Relaxed structures from a DFT study of the reaction Br* + H* → HBr(g) (recombinative desorption) at the two atoms of the upper terrace's last dimer (Ge-Br and Ge-H) on otherwise clean Si(001)-2×1 with rebonded SB steps

They can include metastable forms and reference structures, such as a clean host or a free molecule. Learned potentials proposed many of the starting structures, and made any amorphous part.

A slab (BrGe2H65Si202), relaxed in r2SCAN+rVV10 with the first 128 atoms held:
270
Lattice="15.3748 0 0 0 30.7495 0 0 0 25" pbc="T T F"
H 1.922 0.789 6
H 5.766 0.789 6
H 9.609 0.789 6
H 13.453 0.789 6
H 1.922 3.055 6
H 5.766 3.055 6
H 9.609 3.055 6
H 13.453 3.055 6
H 1.922 4.633 6
H 5.766 4.633 6
H 9.609 4.633 6
H 13.453 4.633 6
H 1.922 6.899 6
H 5.766 6.899 6
H 9.609 6.899 6
H 13.453 6.899 6
H 1.922 8.476 6
H 5.766 8.476 6
H 9.609 8.476 6
H 13.453 8.476 6
H 1.922 10.742 6
H 5.766 10.742 6
H 9.609 10.742 6
H 13.453 10.742 6
H 1.922 12.32 6
H 5.766 12.32 6
H 9.609 12.32 6
H 13.453 12.32 6
H 1.922 14.586 6
H 5.766 14.586 6
H 9.609 14.586 6
H 13.453 14.586 6
H 1.922 16.164 6
H 5.766 16.164 6
H 9.609 16.164 6
H 13.453 16.164 6
H 1.922 18.43 6
H 5.766 18.43 6
H 9.609 18.43 6
H 13.453 18.43 6
H 1.922 20.007 6
H 5.766 20.007 6
H 9.609 20.007 6
H 13.453 20.007 6
H 1.922 22.273 6
H 5.766 22.273 6
H 9.609 22.273 6
H 13.453 22.273 6
H 1.922 23.851 6
H 5.766 23.851 6
H 9.609 23.851 6
H 13.453 23.851 6
H 1.922 26.117 6
H 5.766 26.117 6
H 9.609 26.117 6
H 13.453 26.117 6
H 1.922 27.695 6
H 5.766 27.695 6
H 9.609 27.695 6
H 13.453 27.695 6
H 1.922 29.961 6
H 5.766 29.961 6
H 9.609 29.961 6
H 13.453 29.961 6
Si 1.922 1.922 6.968
Si 5.766 1.922 6.968
Si 9.609 1.922 6.968
Si 13.453 1.922 6.968
Si 1.922 5.766 6.968
Si 5.766 5.766 6.968
Si 9.609 5.766 6.968
Si 13.453 5.766 6.968
Si 1.922 9.609 6.968
Si 5.766 9.609 6.968
Si 9.609 9.609 6.968
Si 13.453 9.609 6.968
Si 1.922 13.453 6.968
Si 5.766 13.453 6.968
Si 9.609 13.453 6.968
Si 13.453 13.453 6.968
Si 1.922 17.297 6.968
Si 5.766 17.297 6.968
Si 9.609 17.297 6.968
Si 13.453 17.297 6.968
Si 1.922 21.14 6.968
Si 5.766 21.14 6.968
Si 9.609 21.14 6.968
Si 13.453 21.14 6.968
Si 1.922 24.984 6.968
Si 5.766 24.984 6.968
Si 9.609 24.984 6.968
Si 13.453 24.984 6.968
Si 1.922 28.828 6.968
Si 5.766 28.828 6.968
Si 9.609 28.828 6.968
Si 13.453 28.828 6.968
Si 0 1.922 8.327
Si 3.844 1.922 8.327
Si 7.687 1.922 8.327
Si 11.531 1.922 8.327
Si 0 5.766 8.327
Si 3.844 5.766 8.327
Si 7.687 5.766 8.327
Si 11.531 5.766 8.327
Si 0 9.609 8.327
Si 3.844 9.609 8.327
Si 7.687 9.609 8.327
Si 11.531 9.609 8.327
Si 0 13.453 8.327
Si 3.844 13.453 8.327
Si 7.687 13.453 8.327
Si 11.531 13.453 8.327
Si 0 17.297 8.327
Si 3.844 17.297 8.327
Si 7.687 17.297 8.327
Si 11.531 17.297 8.327
Si 0 21.14 8.327
Si 3.844 21.14 8.327
Si 7.687 21.14 8.327
Si 11.531 21.14 8.327
Si 0 24.984 8.327
Si 3.844 24.984 8.327
Si 7.687 24.984 8.327
Si 11.531 24.984 8.327
Si 0 28.828 8.327
Si 3.844 28.828 8.327
Si 7.687 28.828 8.327
Si 11.531 28.828 8.327
Si 3.845 3.834 9.616
Si 11.532 3.833 9.616
Si 0.002 3.854 9.615
Si 7.689 3.853 9.615
Si 3.84 11.529 9.616
Si 7.655 11.516 9.629
Si 11.535 11.526 9.613
Si 15.336 11.514 9.617
Si 3.83 26.907 9.618
Si 7.639 26.922 9.618
Si 11.517 26.907 9.618
Si 15.326 26.923 9.619
Si 3.875 15.377 9.672
Si 7.67 15.38 9.668
Si 11.563 15.374 9.67
Si 15.367 15.377 9.673
Si 3.873 19.219 9.709
Si 7.656 19.217 9.719
Si 11.558 19.217 9.713
Si 15.347 19.22 9.715
Si 3.881 23.062 9.672
Si 7.682 23.06 9.675
Si 11.571 23.064 9.668
Si 15.37 23.061 9.673
Si 0.005 7.708 9.781
Si 3.848 7.705 9.798
Si 7.686 7.707 9.78
Si 11.532 7.704 9.796
Si 0.004 30.736 9.793
Si 3.846 30.724 9.783
Si 7.691 30.736 9.792
Si 11.534 30.723 9.783
Si 1.923 3.844 10.939
Si 5.767 3.844 10.939
Si 9.61 3.84 10.938
Si 13.455 3.842 10.938
Si 1.897 11.491 10.883
Si 9.608 11.479 10.891
Si 1.888 26.946 10.887
Si 9.574 26.933 10.887
Si 5.733 11.566 10.976
Si 13.425 11.567 10.97
Si 1.936 15.359 10.967
Si 9.615 15.359 10.953
Si 1.927 19.219 11.013
Si 9.611 19.201 11.02
Si 1.941 23.08 10.965
Si 9.634 23.069 10.96
Si 5.727 26.866 10.97
Si 13.413 26.867 10.972
Si 5.779 15.419 11.079
Si 13.468 15.41 11.075
Si 5.786 23.025 11.081
Si 13.474 23.03 11.077
Si 1.922 7.736 11.229
Si 9.602 7.728 11.224
Si 13.463 7.743 11.224
Si 5.775 7.755 11.235
Si 5.757 19.22 11.184
Si 13.45 19.225 11.18
Si 1.933 30.702 11.228
Si 5.763 30.687 11.226
Si 9.62 30.698 11.227
Si 13.451 30.687 11.227
Si 1.919 13.387 12.2
Si 9.594 13.384 12.171
Si 9.604 25.037 12.207
Si 1.917 25.05 12.203
Si 5.801 13.458 12.345
Si 9.617 17.248 12.324
Si 1.942 17.268 12.319
Si 1.942 21.17 12.315
Si 9.631 21.161 12.312
Si 13.486 13.453 12.353
Si 5.793 24.984 12.357
Si 13.483 24.986 12.36
Si 2.032 2.01 12.457
Si 5.665 2.002 12.454
Si 9.718 2.006 12.457
Si 13.353 2.002 12.454
Si 1.815 5.678 12.457
Si 5.876 5.685 12.456
Si 9.5 5.674 12.457
Si 13.563 5.681 12.455
Si 1.839 9.797 12.533
Si 9.494 9.777 12.536
Si 13.457 17.261 12.548
Si 1.844 28.645 12.537
Si 9.531 28.639 12.538
Si 5.879 9.815 12.571
Si 13.568 9.8 12.55
Si 5.757 17.264 12.566
Si 5.756 21.18 12.562
Si 13.446 21.189 12.558
Si 5.868 28.626 12.552
Si 13.557 28.627 12.554
Si 0.003 2.901 13.192
Si 7.69 2.899 13.192
Si 3.847 4.789 13.188
Si 11.534 4.787 13.187
Si 3.852 10.702 13.345
Si 11.519 10.656 13.302
Si 3.849 27.732 13.348
Si 11.537 27.732 13.348
Si 11.485 13.117 13.534
Si 0.043 12.936 13.61
Si 7.752 12.989 13.571
Si 3.813 13.16 13.563
Si 3.805 25.279 13.573
Si 11.491 25.279 13.573
Si 0.041 25.507 13.615
Si 7.728 25.487 13.616
Si 0.102 17.13 13.805
Si 3.74 17.106 13.842
Si 11.442 17.132 13.82
Si 7.789 17.167 13.808
Si 0.102 21.317 13.799
Si 3.738 21.337 13.839
Si 7.795 21.272 13.793
Si 11.429 21.395 13.833
Si 3.85 2.56 13.901
Si 11.537 2.559 13.9
Si 0.001 5.13 13.908
Si 7.687 5.127 13.907
Si 0.032 10.447 13.988
Si 7.713 10.488 14.002
Si 0.031 27.997 13.985
Si 7.717 27.984 13.98
Si 0.97 14.949 14.406
Si 0.974 23.497 14.405
Si 8.64 23.471 14.42
Si 0.928 19.225 14.551
Si 10.717 19.254 14.624
Si 3.15 19.222 14.807
Si 8.49 19.22 14.778
Ge 8.337 14.987 14.899
Si 3.193 15.021 15.011
Ge 10.854 15.01 14.986
Si 3.196 23.418 15.029
Si 10.868 23.44 15.051
H 11.349 15.001 16.439
Br 7.523 15.046 17.098

A slab (BrGe2H65Si202), relaxed in r2SCAN+rVV10 with the first 128 atoms held:
270
Lattice="15.3748 0 0 0 30.7495 0 0 0 25" pbc="T T F"
H 1.922 0.789 6
H 5.766 0.789 6
H 9.609 0.789 6
H 13.453 0.789 6
H 1.922 3.055 6
H 5.766 3.055 6
H 9.609 3.055 6
H 13.453 3.055 6
H 1.922 4.633 6
H 5.766 4.633 6
H 9.609 4.633 6
H 13.453 4.633 6
H 1.922 6.899 6
H 5.766 6.899 6
H 9.609 6.899 6
H 13.453 6.899 6
H 1.922 8.476 6
H 5.766 8.476 6
H 9.609 8.476 6
H 13.453 8.476 6
H 1.922 10.742 6
H 5.766 10.742 6
H 9.609 10.742 6
H 13.453 10.742 6
H 1.922 12.32 6
H 5.766 12.32 6
H 9.609 12.32 6
H 13.453 12.32 6
H 1.922 14.586 6
H 5.766 14.586 6
H 9.609 14.586 6
H 13.453 14.586 6
H 1.922 16.164 6
H 5.766 16.164 6
H 9.609 16.164 6
H 13.453 16.164 6
H 1.922 18.43 6
H 5.766 18.43 6
H 9.609 18.43 6
H 13.453 18.43 6
H 1.922 20.007 6
H 5.766 20.007 6
H 9.609 20.007 6
H 13.453 20.007 6
H 1.922 22.273 6
H 5.766 22.273 6
H 9.609 22.273 6
H 13.453 22.273 6
H 1.922 23.851 6
H 5.766 23.851 6
H 9.609 23.851 6
H 13.453 23.851 6
H 1.922 26.117 6
H 5.766 26.117 6
H 9.609 26.117 6
H 13.453 26.117 6
H 1.922 27.695 6
H 5.766 27.695 6
H 9.609 27.695 6
H 13.453 27.695 6
H 1.922 29.961 6
H 5.766 29.961 6
H 9.609 29.961 6
H 13.453 29.961 6
Si 1.922 1.922 6.968
Si 5.766 1.922 6.968
Si 9.609 1.922 6.968
Si 13.453 1.922 6.968
Si 1.922 5.766 6.968
Si 5.766 5.766 6.968
Si 9.609 5.766 6.968
Si 13.453 5.766 6.968
Si 1.922 9.609 6.968
Si 5.766 9.609 6.968
Si 9.609 9.609 6.968
Si 13.453 9.609 6.968
Si 1.922 13.453 6.968
Si 5.766 13.453 6.968
Si 9.609 13.453 6.968
Si 13.453 13.453 6.968
Si 1.922 17.297 6.968
Si 5.766 17.297 6.968
Si 9.609 17.297 6.968
Si 13.453 17.297 6.968
Si 1.922 21.14 6.968
Si 5.766 21.14 6.968
Si 9.609 21.14 6.968
Si 13.453 21.14 6.968
Si 1.922 24.984 6.968
Si 5.766 24.984 6.968
Si 9.609 24.984 6.968
Si 13.453 24.984 6.968
Si 1.922 28.828 6.968
Si 5.766 28.828 6.968
Si 9.609 28.828 6.968
Si 13.453 28.828 6.968
Si 0 1.922 8.327
Si 3.844 1.922 8.327
Si 7.687 1.922 8.327
Si 11.531 1.922 8.327
Si 0 5.766 8.327
Si 3.844 5.766 8.327
Si 7.687 5.766 8.327
Si 11.531 5.766 8.327
Si 0 9.609 8.327
Si 3.844 9.609 8.327
Si 7.687 9.609 8.327
Si 11.531 9.609 8.327
Si 0 13.453 8.327
Si 3.844 13.453 8.327
Si 7.687 13.453 8.327
Si 11.531 13.453 8.327
Si 0 17.297 8.327
Si 3.844 17.297 8.327
Si 7.687 17.297 8.327
Si 11.531 17.297 8.327
Si 0 21.14 8.327
Si 3.844 21.14 8.327
Si 7.687 21.14 8.327
Si 11.531 21.14 8.327
Si 0 24.984 8.327
Si 3.844 24.984 8.327
Si 7.687 24.984 8.327
Si 11.531 24.984 8.327
Si 0 28.828 8.327
Si 3.844 28.828 8.327
Si 7.687 28.828 8.327
Si 11.531 28.828 8.327
Si 7.686 3.833 9.616
Si 15.373 3.834 9.616
Si 3.842 3.854 9.615
Si 11.53 3.853 9.615
Si 3.877 11.513 9.615
Si 7.679 11.526 9.613
Si 11.559 11.516 9.63
Si 15.373 11.529 9.618
Si 0.013 26.908 9.618
Si 3.891 26.923 9.618
Si 7.701 26.907 9.618
Si 11.578 26.923 9.618
Si 3.856 15.377 9.674
Si 7.662 15.375 9.673
Si 11.554 15.379 9.666
Si 15.347 15.376 9.67
Si 3.869 19.221 9.713
Si 7.658 19.216 9.715
Si 11.56 19.218 9.719
Si 15.342 19.218 9.711
Si 3.852 23.06 9.674
Si 7.651 23.063 9.671
Si 11.54 23.06 9.673
Si 15.341 23.063 9.671
Si 3.837 7.708 9.78
Si 7.688 7.704 9.796
Si 11.534 7.707 9.779
Si 15.37 7.706 9.798
Si 3.84 30.737 9.793
Si 7.685 30.724 9.783
Si 11.528 30.736 9.793
Si 15.373 30.724 9.783
Si 1.92 3.844 10.938
Si 5.763 3.842 10.939
Si 9.608 3.842 10.937
Si 13.451 3.845 10.94
Si 1.942 11.492 10.882
Si 9.604 11.477 10.893
Si 1.955 26.945 10.886
Si 9.643 26.94 10.887
Si 5.786 11.567 10.966
Si 13.48 11.566 10.978
Si 1.911 15.358 10.965
Si 9.613 15.357 10.954
Si 1.915 19.219 11.013
Si 9.607 19.201 11.023
Si 1.906 23.081 10.965
Si 9.591 23.071 10.962
Si 5.804 26.867 10.971
Si 13.49 26.868 10.971
Si 5.755 15.411 11.078
Si 13.445 15.415 11.076
Si 5.748 23.027 11.081
Si 13.436 23.027 11.079
Si 1.922 7.736 11.229
Si 5.755 7.741 11.222
Si 9.62 7.727 11.223
Si 13.442 7.756 11.237
Si 5.762 19.226 11.177
Si 13.455 19.217 11.187
Si 1.911 30.703 11.228
Si 5.768 30.689 11.226
Si 9.599 30.701 11.227
Si 13.456 30.687 11.226
Si 1.924 13.387 12.2
Si 9.629 13.383 12.171
Si 9.615 25.042 12.203
Si 1.926 25.051 12.204
Si 13.412 13.458 12.348
Si 9.613 17.246 12.325
Si 1.904 17.267 12.316
Si 1.901 21.171 12.313
Si 9.588 21.164 12.316
Si 5.727 13.452 12.352
Si 5.732 24.986 12.358
Si 13.423 24.985 12.357
Si 1.814 2.011 12.456
Si 5.867 2.002 12.456
Si 9.501 2.009 12.456
Si 13.555 2.002 12.454
Si 2.027 5.678 12.457
Si 5.653 5.682 12.457
Si 9.718 5.673 12.456
Si 13.342 5.686 12.457
Si 2.005 9.797 12.533
Si 5.649 9.799 12.544
Si 9.734 9.773 12.537
Si 5.759 17.267 12.547
Si 1.998 28.645 12.536
Si 9.687 28.642 12.538
Si 13.34 9.817 12.575
Si 13.46 17.255 12.566
Si 5.773 21.183 12.562
Si 13.464 21.182 12.557
Si 5.661 28.628 12.552
Si 13.349 28.627 12.553
Si 3.842 2.902 13.193
Si 11.531 2.901 13.19
Si 7.683 4.791 13.189
Si 15.37 4.79 13.19
Si 7.704 10.641 13.291
Si 15.368 10.701 13.348
Si 7.681 27.734 13.346
Si 15.369 27.734 13.349
Si 7.728 13.091 13.52
Si 3.797 12.935 13.613
Si 11.461 13.012 13.586
Si 0.029 13.16 13.56
Si 0.036 25.281 13.572
Si 7.724 25.277 13.568
Si 3.801 25.507 13.614
Si 11.49 25.498 13.614
Si 0.106 17.1 13.837
Si 3.741 17.126 13.808
Si 11.44 17.102 13.83
Si 7.783 17.196 13.803
Si 0.106 21.336 13.837
Si 3.741 21.314 13.8
Si 7.794 21.348 13.839
Si 11.431 21.299 13.794
Si 7.684 2.562 13.9
Si 15.37 2.561 13.9
Si 3.841 5.13 13.909
Si 11.531 5.127 13.908
Si 3.813 10.446 13.987
Si 11.508 10.499 14.007
Si 3.813 27.997 13.983
Si 11.501 27.993 13.985
Si 2.875 14.945 14.415
Si 2.873 23.495 14.407
Si 10.564 23.484 14.41
Si 2.907 19.221 14.547
Si 10.627 19.203 14.58
Si 0.685 19.218 14.806
Si 8.404 19.249 14.835
Ge 8.376 15.03 14.928
Si 0.65 15.017 15.015
Ge 10.894 14.967 14.967
Si 0.65 23.418 15.023
Si 8.34 23.421 15.021
H 11.341 15.01 16.436
Br 7.505 15.042 17.103

A slab (Ge2H64Si202), relaxed in r2SCAN+rVV10 with the first 128 atoms held:
268
Lattice="15.3748 0 0 0 30.7495 0 0 0 25" pbc="T T F"
H 1.922 0.789 6
H 5.766 0.789 6
H 9.609 0.789 6
H 13.453 0.789 6
H 1.922 3.055 6
H 5.766 3.055 6
H 9.609 3.055 6
H 13.453 3.055 6
H 1.922 4.633 6
H 5.766 4.633 6
H 9.609 4.633 6
H 13.453 4.633 6
H 1.922 6.899 6
H 5.766 6.899 6
H 9.609 6.899 6
H 13.453 6.899 6
H 1.922 8.476 6
H 5.766 8.476 6
H 9.609 8.476 6
H 13.453 8.476 6
H 1.922 10.742 6
H 5.766 10.742 6
H 9.609 10.742 6
H 13.453 10.742 6
H 1.922 12.32 6
H 5.766 12.32 6
H 9.609 12.32 6
H 13.453 12.32 6
H 1.922 14.586 6
H 5.766 14.586 6
H 9.609 14.586 6
H 13.453 14.586 6
H 1.922 16.164 6
H 5.766 16.164 6
H 9.609 16.164 6
H 13.453 16.164 6
H 1.922 18.43 6
H 5.766 18.43 6
H 9.609 18.43 6
H 13.453 18.43 6
H 1.922 20.007 6
H 5.766 20.007 6
H 9.609 20.007 6
H 13.453 20.007 6
H 1.922 22.273 6
H 5.766 22.273 6
H 9.609 22.273 6
H 13.453 22.273 6
H 1.922 23.851 6
H 5.766 23.851 6
H 9.609 23.851 6
H 13.453 23.851 6
H 1.922 26.117 6
H 5.766 26.117 6
H 9.609 26.117 6
H 13.453 26.117 6
H 1.922 27.695 6
H 5.766 27.695 6
H 9.609 27.695 6
H 13.453 27.695 6
H 1.922 29.961 6
H 5.766 29.961 6
H 9.609 29.961 6
H 13.453 29.961 6
Si 1.922 1.922 6.968
Si 5.766 1.922 6.968
Si 9.609 1.922 6.968
Si 13.453 1.922 6.968
Si 1.922 5.766 6.968
Si 5.766 5.766 6.968
Si 9.609 5.766 6.968
Si 13.453 5.766 6.968
Si 1.922 9.609 6.968
Si 5.766 9.609 6.968
Si 9.609 9.609 6.968
Si 13.453 9.609 6.968
Si 1.922 13.453 6.968
Si 5.766 13.453 6.968
Si 9.609 13.453 6.968
Si 13.453 13.453 6.968
Si 1.922 17.297 6.968
Si 5.766 17.297 6.968
Si 9.609 17.297 6.968
Si 13.453 17.297 6.968
Si 1.922 21.14 6.968
Si 5.766 21.14 6.968
Si 9.609 21.14 6.968
Si 13.453 21.14 6.968
Si 1.922 24.984 6.968
Si 5.766 24.984 6.968
Si 9.609 24.984 6.968
Si 13.453 24.984 6.968
Si 1.922 28.828 6.968
Si 5.766 28.828 6.968
Si 9.609 28.828 6.968
Si 13.453 28.828 6.968
Si 0 1.922 8.327
Si 3.844 1.922 8.327
Si 7.687 1.922 8.327
Si 11.531 1.922 8.327
Si 0 5.766 8.327
Si 3.844 5.766 8.327
Si 7.687 5.766 8.327
Si 11.531 5.766 8.327
Si 0 9.609 8.327
Si 3.844 9.609 8.327
Si 7.687 9.609 8.327
Si 11.531 9.609 8.327
Si 0 13.453 8.327
Si 3.844 13.453 8.327
Si 7.687 13.453 8.327
Si 11.531 13.453 8.327
Si 0 17.297 8.327
Si 3.844 17.297 8.327
Si 7.687 17.297 8.327
Si 11.531 17.297 8.327
Si 0 21.14 8.327
Si 3.844 21.14 8.327
Si 7.687 21.14 8.327
Si 11.531 21.14 8.327
Si 0 24.984 8.327
Si 3.844 24.984 8.327
Si 7.687 24.984 8.327
Si 11.531 24.984 8.327
Si 0 28.828 8.327
Si 3.844 28.828 8.327
Si 7.687 28.828 8.327
Si 11.531 28.828 8.327
Si -0.001 3.834 9.616
Si 7.686 3.834 9.616
Si 3.842 3.854 9.615
Si 11.531 3.853 9.614
Si 3.862 11.515 9.611
Si 7.663 11.526 9.611
Si 11.538 11.52 9.642
Si 15.361 11.528 9.616
Si 0.013 26.908 9.617
Si 3.891 26.923 9.618
Si 7.701 26.907 9.618
Si 11.578 26.923 9.618
Si 3.862 15.375 9.675
Si 7.674 15.373 9.682
Si 11.559 15.378 9.669
Si 15.35 15.376 9.669
Si 3.869 19.221 9.711
Si 7.66 19.218 9.712
Si 11.562 19.219 9.717
Si 15.341 19.217 9.712
Si 3.852 23.06 9.674
Si 7.652 23.063 9.671
Si 11.539 23.06 9.674
Si 15.341 23.063 9.67
Si 3.836 7.706 9.776
Si 7.69 7.704 9.794
Si 11.54 7.705 9.776
Si 15.373 7.705 9.798
Si 3.84 30.737 9.792
Si 7.686 30.724 9.783
Si 11.529 30.737 9.792
Si 15.373 30.724 9.783
Si 1.921 3.844 10.939
Si 5.764 3.841 10.939
Si 9.609 3.841 10.936
Si 13.452 3.844 10.94
Si 1.93 11.488 10.88
Si 9.568 11.487 10.913
Si 1.954 26.946 10.886
Si 9.642 26.945 10.888
Si 5.768 11.563 10.956
Si 13.469 11.568 10.979
Si 1.915 15.357 10.962
Si 9.628 15.362 10.973
Si 1.915 19.218 11.011
Si 9.609 19.21 11.018
Si 1.906 23.081 10.964
Si 9.59 23.077 10.964
Si 5.804 26.868 10.97
Si 13.491 26.869 10.97
Si 5.763 15.402 11.082
Si 13.452 15.417 11.078
Si 5.748 23.028 11.08
Si 13.437 23.027 11.077
Si 1.924 7.735 11.23
Si 5.754 7.734 11.213
Si 9.629 7.719 11.216
Si 13.446 7.753 11.236
Si 5.762 19.227 11.172
Si 13.455 19.213 11.19
Si 1.912 30.702 11.227
Si 5.768 30.689 11.226
Si 9.6 30.702 11.227
Si 13.456 30.687 11.226
Si 1.921 13.385 12.195
Si 9.645 13.399 12.218
Si 9.617 25.046 12.203
Si 1.926 25.051 12.204
Si 13.409 13.458 12.348
Si 1.904 17.266 12.315
Si 9.637 17.267 12.336
Si 1.902 21.171 12.312
Si 9.593 21.167 12.314
Si 5.72 13.439 12.355
Si 5.733 24.987 12.357
Si 13.423 24.985 12.354
Si 1.816 2.01 12.456
Si 5.869 2.001 12.456
Si 9.502 2.01 12.455
Si 13.557 2.001 12.454
Si 2.03 5.677 12.457
Si 5.654 5.681 12.456
Si 9.722 5.67 12.457
Si 13.344 5.684 12.457
Si 2.015 9.795 12.533
Si 5.647 9.793 12.52
Si 9.75 9.759 12.534
Si 5.755 17.266 12.537
Si 1.999 28.645 12.537
Si 9.691 28.646 12.537
Si 13.367 9.814 12.572
Si 13.449 17.253 12.574
Si 5.774 21.182 12.559
Si 13.466 21.182 12.553
Si 5.661 28.629 12.551
Si 13.35 28.627 12.553
Si 3.844 2.901 13.192
Si 11.532 2.9 13.191
Si -0.001 4.789 13.189
Si 7.684 4.791 13.187
Si 7.717 10.58 13.284
Si 7.683 27.738 13.341
Si 15.369 27.735 13.348
Si 0.009 10.705 13.353
Si 3.789 12.924 13.61
Si 7.696 13.005 13.553
Si 11.481 13.06 13.627
Si 0.028 13.164 13.555
Si 0.036 25.282 13.571
Si 7.725 25.284 13.566
Si 3.801 25.508 13.614
Si 11.492 25.498 13.614
Si 0.103 17.101 13.833
Si 3.742 17.127 13.804
Si 7.778 17.216 13.783
Si 0.107 21.335 13.835
Si 3.743 21.316 13.799
Si 11.437 21.286 13.79
Si 7.793 21.355 13.835
Si 7.685 2.563 13.899
Si 15.372 2.56 13.9
Si 3.843 5.13 13.909
Si 11.534 5.126 13.909
Si 11.529 10.549 13.942
Si 11.448 17.026 13.863
Si 3.824 10.432 13.987
Si 3.814 27.998 13.985
Si 11.503 27.994 13.988
Si 2.876 14.944 14.406
Si 2.873 23.496 14.405
Si 10.577 23.475 14.404
Si 2.909 19.222 14.544
Si 10.668 19.162 14.546
Ge 8.668 14.989 14.591
Si 0.688 19.218 14.804
Si 8.44 19.257 14.782
Si 0.654 15.02 15.006
Si 0.651 23.417 15.019
Si 8.35 23.424 15.005
Ge 11.056 14.947 15.278
